bare TiN(100) surface, reaction [C5H7O2]* + RuCpEt(CO)2 → Et* + [C5H7O2]Ru(C5H5)(CO)2* (RuCpEt(CO)2 = dicarbonyl(cyclopentadienyl)(ethyl)ruthenium) at a full inhibitor layer of acetylacetone (enol) (bound by Hacac → C5H7O2* + ½ H2; 3.4 per nm²), 1.78 nm² cell by rev-vdW-DF2//r2SCAN+rVV10 (remark: not checked against measurements; from a constrained structure, not a true saddle; its electronic state is in doubt) → surface reaction barrier starting from the adsorbed state 4.99 eV